| Compound | Space group | Case | experiment | Theory | Remark | Result |
|---|---|---|---|---|---|---|
| bare W(100) | - | one impact of a neutral 25 eV He atom, incident along the normal, on a line that passes 1.18 Å from W at the top and 1.79 Å from W at the top, slab at 0 K, depths below the host's highest atom, negative above it | - | r2SCAN molecular dynamics | one trajectory, not a mean | kinetic energy of the substrate at t = 12.5 fs 0.25 eV; kinetic energy of the substrate at t = 15.3 fs 0.69 eV; kinetic energy of the substrate at t = 30.4 fs 1.61 eV; kinetic energy of the substrate at t = 46.3 fs 4.34 eV; kinetic energy of the substrate at t = 87.4 fs 5.02 eV; kinetic energy of the substrate at t = 140.3 fs 6.96 eV |
| gaseous Si(vinyl)Cl3 | - | name: trichloro(vinyl)silane | - | binary-encounter-Bethe (BEB) theory on G0W0 levels//ωB97X-D3(BJ) | not checked against measurements | electron energy E_max at peak ionization cross section 70 eV |
| freestanding GaN thin film with (0001) orientation and 6 cation layers derived from the wurtzite structure (P63mc) | - | 2×2 surface unit cell (35 Å²) with 1 each of NH₂⁻ and H⁺ adsorbed on the positive and negative sides, respectively | - | r2SCAN+rVV10 | not checked against measurements; without spin, though a triplet is lower in r2SCAN+rVV10; it may have no barrier to the lower form; only metastable | mean cation–N bond length for 4-coordinate N on the positively polarized surface 1.97 Å; average Bader charge of N_4c on the P+ surface -1.59 e; mean metal–NH₂ distance for NH₂ bonded to 2 metal atoms at the positive polar face 2.09 Å; average QTAIM charge of NH₂ with 2 cation neighbors at the surface with positive polarization charge -0.57 e |
| bare p(2×2)-reconstructed Si(100) with tilted dimers | - | reaction H2O → OH* + H* (dissociative adsorption), 1.18 nm² supercell | - | r2SCAN+rVV10 | not checked against measurements; the path was followed in a higher electronic state | product energy relative to the isolated reactants -2.63 eV |
| alpha-quartz SiO2 | P3221 | S on O's site next to Zr on Si's site, charge +3, C1 symmetry, atom: the defect's S, with 1 O and 1 Si as neighbours | - | r²SCAN | - | Einstein wavenumber ν̃_E in the stiffest direction with the remaining atoms held fixed 539 cm^-1; Einstein wavenumber along the intermediate principal axis (all other atoms fixed) 326 cm^-1; lowest principal Einstein frequency of the atom with the rest of the lattice held fixed 172 cm^-1 |
| conversion of surface-bound HCOOH to surface-bound HCOO and one H adatom on Ru(10-15) with acac preadsorbed at an areal density of 1.8 nm⁻² | - | 1.69 nm² cell, acac: acetylacetonate | - | optB88-vdW//rev-vdW-DF2 | the same calculation in rev-vdW-DF2 missed its lab check on clean surfaces' barriers; the barrier may be far too high, as the path may not begin at the reactant's lowest pose; the clean surface's value is doubtful; the clean surface's cell may differ in width | change in apparent activation energy relative to the clean surface, both measured from the gas phase -0.18 eV |
| HfZrO4 | Pc | Ta on Hf's site next to interstitial H, net spin 1 μB at charge -1 and 0 μB at charge -2, in a metastable form at charge -1 | - | DD-r2SCAN | a lower electronic state was found; such barriers missed their lab check, and real ones can be far lower | classical electron trapping barrier from configuration-coordinate potential energy curves, defect charge -1 before capture 0.00 eV; Marcus barrier for electron capture in charge state -1 0.00 eV |
| F₂ on fluorinated anatase TiO₂(101), 5.2 terminal + 5.2 bridging F per nm² | - | molecular adsorption, coverage 0.86 nm⁻² | - | ωB97M-V//r2SCAN+rVV10 | not checked against measurements; at best metastable, as a reacted form is lower in r2SCAN+rVV10 | binding energy to the surface (negative if bound) -0.12 eV |
| oxidation by aqueous peracetic acid (PAA) of the Ge–Ge bond in germanium modeled as a GeH(GeH₃)₂–GeH₃ cluster | - | one-step oxidation, [etchant] = 1 M, 3 extra explicit H2O | - | ωB97M-V/SMD//B3LYP-D4 | this method missed its lab check; B3LYP-D4 and ωB97M-V disagree, so the saddle may be misplaced; probably too high, as this functional overestimates saddles with a long O-O bond; ωB97M-V's barriers for Ge and SiGe are far above those from measured etch rates | continuum solvation contribution to ΔG‡ at 25 °C -14.6 kJ mol⁻¹; zero-point correction to the Gibbs free energy barrier at 25 °C -1.1 kJ mol⁻¹ |
| w-AlN | - | substitutional C on the N site neighboring substitutional Y on the Al site, net charge +3 e | - | r²SCAN | such values missed their lab check, which had only other elements; an unsure alignment | Al 2p EB(defective) − EB(pristine) in the initial-state picture for an atom 2.3 Å from the defect centre 1.20 eV; Al 2p EB(defective) − EB(pristine) in the initial-state picture for an atom 2.5 Å from the defect centre 1.80 eV; Al 2p EB(defective) − EB(pristine) in the initial-state picture for an atom 2.7 Å from the defect centre 2.10 eV; Al 2p EB(defective) − EB(pristine) in the initial-state picture for an atom 3.4 Å from the defect centre 1.66 eV; Al 2p EB(defective) − EB(pristine) in the initial-state picture for an atom 3.8 Å from the defect centre 1.59 eV; Al 2p EB(defective) − EB(pristine) in the initial-state picture for an atom 5.2 Å from the defect centre 1.83 eV |
| amorphous phase of In-Ga-Zn-O with 4:1:1 cation stoichiometry | - | O atom (bonded to 3 In and 1 Ga at 1.88 to 2.32 Å), quenched sample no. 7, free of defects | - | HSE06 on r2SCAN geometries | such values missed their lab check; a learned potential made the glass | ¹⁷O C_Q -3.31 MHz |
| a-GeSe₂ | - | one HF molecule, at the minimum-energy site of one simulation cell, centre 3.08 Å from the closest atom of the guest-free glass, closest contact H···Se = 2.29 Å | - | PBE0-D3(BJ) on r2SCAN+rVV10 geometries | not checked against measurements; a learned potential made the glass | ΔE_sol (free gas → dissolved state, negative if exothermic) -0.39 eV |
| displacement of H₂O from [Au(C₃H₄N₂)(H₂O)₃]³⁺ by C₃H₄N₂ to form [Au(C₃H₄N₂)₂(H₂O)₂]³⁺ in aqueous solution | - | ligand, in any protonation state: imidazole | - | r2SCAN-D4/SMD//B3LYP-D4 with 12 explicit outer waters | the same calculation in ωB97M-V/SMD missed its lab check; the method's mean absolute error on like measurements is 2.9 log units | log₁₀ K_bind (25 °C) 8.5 |
| C₂H₅ adsorbate on Mo(110) precovered with ethylcyclopentadienyl at an areal density of 2.3 nm⁻² | - | surface cell area 1.75 nm² | - | rev-vdW-DF2 | - | net Bader charge of the adsorbate -0.54 e; adsorption-induced work function change -0.02 eV; largest harmonic frequency of the adsorbed species 3008 cm^-1 |
| InAlP2 | P-4m2 | Se on P's site | Al0.5In0.5P (alloy, F-43m): defect level below the conduction band = 72 meV (for Se, donor) | DD-RSH-CAM + a hydrogenic model with r2SCAN's band mass | this method missed its lab check | charge-state transition level (+1/0) referenced to the VBM 2.33 eV; charge-state transition level (+1/0) under the CBM 0.05 eV |
| the gas-phase ligand exchange Ir(EtCp)(CO)2 + Al(CH3)3 → Ir(CH3)(CO)2 + Al(EtCp)(CH3)2 | - | - | - | r2SCAN-D4//ωB97X-D3(BJ) | not checked against measurements | molar reaction enthalpy ΔrH at T = 298 K 156.7 kJ mol⁻¹ |